Q: What does BEEF-vdW on rescaled rev-vdW-DF2 geometries give for one nickel atom incorporated on the silicon sublattice in the outermost plane of the silicon-terminated (011) face of PtSi (axes b < a < c, Ni relaxes off the site) (remark: the same calculation in rev-vdW-DF2 missed its lab check on pure metals)?
A: The substitution energy E_sub (Ni from FM bulk Ni, Si to bulk Si) is 0.38 eV and the solute segregation energy (zero at the corresponding site 5.1 Å deep, negative where this site is more stable) is -0.43 eV.